Simulation summary

## dipolar dissociation (DD) channel e⁻ + NiOCl → Cl⁻ + [NiO]⁺ + e⁻ (gas phase)
CCSD(T)//ωB97X-D3(BJ) results
remark: not checked against measurements; some of this molecule's thresholds have a large triples correction
Eth (thermochemical, 0 K): 9.21 eV

## low-density a-InGaZnO4 (ρ = 5.24 g/cm³), Ga atom (bonded to 4 O; 1.92 Å from the defect) at an O vacancy (charge +2; the missing O was bonded to 1 In, 2 Ga and 1 Zn; nearest metals Ga at 1.9 Å, Ga at 2.0 Å, Zn at 2.1 Å, In at 2.5 Å and Zn at 3.7 Å)
LAK on r2SCAN geometries results
remark: such values missed their lab check; a learned potential made the glass; includes a lasting rearrangement of the glass
⁷¹Ga C_Q: 11.8 MHz